Calculated properties

- a Si dangling bond (backed by three O) near the interface of SiO2 on Si(111) (model 2), 1.2 Å into the amorphous SiO2 from interface 1, total charge 0, reaction: Si• + H2 → Si-H + H: LC-ωPBE (remark: one path at one site in one model; the same calculation in HSE06 missed its lab check) energy of the initial state relative to the neutral dangling bond alone and H2 in the gas 0.07 eV, energy of the transition state relative to the neutral dangling bond alone and H2 in the gas 0.55 eV, energy of the final state relative to the neutral dangling bond alone and H2 in the gas 0.28 eV, reaction energy from separated reactants to separated products 0.26 eV